Formula	Case	Method	Remark	Result
ZnO(0001) (wurtzite, hydroxylated, bridging OH 5.6/nm²)	tetrakis(ethylmethylamido)hafnium adsorbed, supercell area of 1.08 nm²	optB88-vdW//r2SCAN+rVV10	not checked against measurements; includes a rearrangement of the surface; the polar slab has an unscreened field	adsorption energy for molecular (undissociated) adsorption, negative if favourable -3.23 eV
bare Ir(111)	tetrakis(dimethylamido)hafnium adsorbed on a full inhibitor layer of (dimethylamino)trimethylsilane (bound by SiMe3(NMe2) → SiC5H14N* + ½ H2; 1.9 per nm²), less one molecule per cell,, 1.59 nm² cell, gas at 10 Pa	transition-state theory on r2SCAN+rVV10	not checked against measurements; with estimated vibrations	log₁₀ of the equilibrium fractional surface coverage of the undissociated molecule at 250 °C, reactions excluded 0.0
amorphous HfO2 surface bearing 6.7 OH groups per nm²	HfCl4 adsorbed on a full inhibitor layer of pinacolborane (bound by HBpin + H* → BC6H12O2* + H2; 3.3 per nm²), supercell area of 1.19 nm²	HSE06-D3(BJ)//r2SCAN+rVV10	not checked against measurements; one patch of a glass that a learned potential made	adsorption energy for molecular (undissociated) adsorption, negative if favourable -0.52 eV
clean (100)-oriented TiN surface	reaction [C4H9S]* + GaMe3 → Me* + [C4H9S]GaMe2 (GaMe3 = trimethylgallium) at a full inhibitor layer of butanethiol (bound by BuSH → C4H9S* + ½ H2; 5.6 per nm²), supercell area of 1.78 nm²	optB88-vdW//r2SCAN+rVV10	not checked against measurements; from a constrained structure, not a true saddle; the products lie above the transition state; the reference layer relaxed to a lower form; the top may be a constrained point on the way into the layer	energy of the transition state with respect to the separated reactants 1.52 eV
model SiOCH: methylated a-SiO2, 2.8 Si-CH3 nm⁻², 1.4 OH nm⁻²	reaction O-[C3H9Si]* + AlHMe2 → O-AlHMe* + [C3H9Si]Me (AlHMe2 = hydridodimethylaluminium) at a full inhibitor layer of (dimethylamino)trimethylsilane (bound by SiMe3(NMe2) + H* → SiC3H9* + C2H7N; 0.7 per nm²), A = 1.45 nm², P = 10 Pa	transition-state theory on r2SCAN+rVV10	not checked against measurements; one patch of a glass that a learned potential made; the slab may have a lower form; with estimated vibrations	log10 of the attempt frequency for reaction from the adsorbed state in s⁻¹ at 250 °C 12.2; log10 of the rate constant from the adsorbed state in s⁻¹ at 250 °C -1.2
amorphous Ta2O5 surface bearing 4.7 OH groups per nm²	reaction [C4H10O3P]* + Ru(tmm)(CO)3 → [C4H10O3P]Ru(tmm)(CO)2* + CO (Ru(tmm)(CO)3 = tricarbonyl(trimethylenemethane)ruthenium) at a full inhibitor layer of butylphosphonic acid (bound by BuPO3H2 + OH* → PC4H10O3* + H2O; 4.7 per nm²), A = 1.27 nm², P = 10 Pa	transition-state theory on r2SCAN+rVV10	not checked against measurements; a higher saddle may lie on the way; from a constrained structure, not a true saddle; one patch of a glass that a learned potential made; the slab has a lower form; with estimated vibrations	Ea(from adsorbed state, 250 °C) in the Arrhenius rate law 2.78 eV; log10 of the rate constant from the adsorbed state in s⁻¹ at 250 °C -14.0; log10(k_−1/s⁻¹) for the reverse step at 250 °C 10.4; log10 of the reaction probability per impingement at T = 250 °C -27.4
Mo native oxide, modeled as a-MoO3 with 4.1 OH/nm²	reaction [C4H9O3P]H* + Hf(NMe2)4 → [C4H9O3P]Hf(NMe2)3* + HNMe2 (Hf(NMe2)4 = tetrakis(dimethylamido)hafnium) at a full inhibitor layer of butylphosphonic acid (bound by BuPO3H2 + OH* → PC4H10O3* + H2O; 3.4 per nm²), less one molecule per cell,, supercell area of 1.46 nm²	rev-vdW-DF2//r2SCAN+rVV10	not checked against measurements; its electronic state is in doubt; may be too low, as electrons probably enter the slab's coarsely sampled conduction band; one patch of a glass that a learned potential made; the reference layer relaxed to a lower form	reaction energy to the fully separated products, referenced to the separated reactants -1.84 eV
clean W(110)	reaction [C4H9S]* + HfI4 → I* + [C4H9S]HfI3 at a full inhibitor layer of butanethiol (bound by BuSH → C4H9S* + ½ H2; 6.1 per nm²), less one molecule per cell,, A = 1.48 nm², P = 10 Pa	transition-state theory on rev-vdW-DF2//r2SCAN+rVV10	not checked against measurements; from a constrained structure, not a true saddle; the reference layer relaxed to a lower form; the top may be a constrained point on the way into the layer; with estimated vibrations	log10 of the site-normalised net rate (s⁻¹) at 150 °C, parallel reactions not considered -26.9; log10 of the site-normalised net rate (s⁻¹) at 250 °C, parallel reactions not considered -22.1; log10 of the site-normalised net rate (s⁻¹) at 350 °C, parallel reactions not considered -18.8
bare Cu(111)	reaction Ru(EtCp)2 → C14H17Ru* + H* (by C-H scission; Ru(EtCp)2 = bis(ethylcyclopentadienyl)ruthenium) at a full inhibitor layer of 1-hexene (bound by BuCHCH2 → C6H11* + ½ H2; 2.7 per nm²), 1.48 nm² cell	r2SCAN+rVV10	not checked against measurements; an unconfirmed saddle	energy of the transition state with respect to the separated reactants 0.72 eV; ΔE‡ (from the adsorbed state) 1.62 eV; ETS(inhibited) − ETS(uninhibited), each at its best site 0.76 eV
clean Co(0001)	reaction C4H7O* + H2 → butanal + H* at a full inhibitor layer of butanal (bound by butanal → C4H7O* + ½ H2; 6.1 per nm²), supercell area of 1.47 nm²	RPBE//r2SCAN+rVV10	r2SCAN+rVV10 missed its lab check on layers' densities and losses; a higher saddle may lie on the way; the reference surface relaxed to a lower form; the surface rearranged as it relaxed	energy of the transition state with respect to the separated reactants 0.47 eV
clean Ru(0001)	reaction RuO4 → RuO3* + O* at a full inhibitor layer of diethyl sulfide (bound by Et2S → C2H5S* + C2H5*; 2.5 per nm²), less one molecule per cell,, supercell area of 1.57 nm²	optB88-vdW//r2SCAN+rVV10	not checked against measurements; the inhibitors move aside, over an unknown barrier	reaction energy before product desorption, relative to the separated reactants -4.41 eV
amorphous WO3 with 4.1 OH per nm² (a model of tungsten's native oxide), carrying the product of O-H* + Ru(C6H6)(chd) → O-Ru(C6H6)(chd·H)*	H2 adsorbed, A = 1.46 nm², P = 10 Pa	transition-state theory on ωB97M-V//r2SCAN+rVV10	not checked against measurements; one patch of a glass that a learned potential made	log₁₀ of the equilibrium fractional surface coverage of the undissociated molecule at 250 °C, reactions excluded -6.8
β-Si3N4(0001) slab carrying 6.0 OH and 6.0 NH surface groups per nm²	reaction N-H* + Ru(C6H6)(chd) → N-Ru(chd)(C6H6·H)* (Ru(C6H6)(chd) = (benzene)(1,3-cyclohexadiene)ruthenium), A = 1.50 nm², P = 10 Pa	transition-state theory on rev-vdW-DF2//r2SCAN+rVV10	this method missed its lab check on sticking probabilities; a lower path may exist; a structure isn't fully relaxed; other bonds change too; the saddle may be that of another motion; the slab has a lower form; with estimated vibrations	log10 of the rate constant from the adsorbed state in s⁻¹ at 250 °C -19.7
bare amorphous Al2O3	reaction Ru(tmm)(CO)3 → Ru(tmm)(CO)2* + CO (Ru(tmm)(CO)3 = tricarbonyl(trimethylenemethane)ruthenium) at a full inhibitor layer of aniline (bound by aniline → C6H6N* + H*; 2.7 per nm²), 1.11 nm² cell, gas at 10 Pa	transition-state theory on r2SCAN+rVV10	not checked against measurements; an unconfirmed saddle; one patch of a glass that a learned potential made; with estimated vibrations	log10 of the site-normalised net rate (s⁻¹) at 150 °C, parallel reactions not considered -20.6; log10 of the site-normalised net rate (s⁻¹) at 250 °C, parallel reactions not considered -16.6; log10 of the site-normalised net rate (s⁻¹) at 350 °C, parallel reactions not considered -13.8
bare Pt(111)	reaction Ru(cymene)(chd) → C16H21Ru* + H* (by C-H scission; Ru(cymene)(chd) = (1,3-cyclohexadiene)(p-cymene)ruthenium), 1.07 nm² cell	RPBE//r2SCAN+rVV10	r2SCAN+rVV10 missed its lab check on barriers; a higher saddle may lie on the way; crowded by its periodic images; its electronic state is in doubt; the adsorbed molecule has a nearly broken bond	ΔE‡ (from the adsorbed state) 0.85 eV
clean Mo(110)	AlCl3 adsorbed on a full inhibitor layer of aniline (bound by aniline → C6H6N* + ½ H2; 2.6 per nm²), less one molecule per cell,, supercell area of 1.54 nm²	transition-state theory on rev-vdW-DF2//r2SCAN+rVV10	not checked against measurements; with estimated vibrations	Arrhenius activation energy for molecular desorption (250 °C) 2.94 eV; decadic logarithm of the molecular desorption rate constant in s⁻¹ at 150 °C -18.1; decadic logarithm of the molecular desorption rate constant in s⁻¹ at 250 °C -11.4; decadic logarithm of the molecular desorption rate constant in s⁻¹ at 350 °C -6.9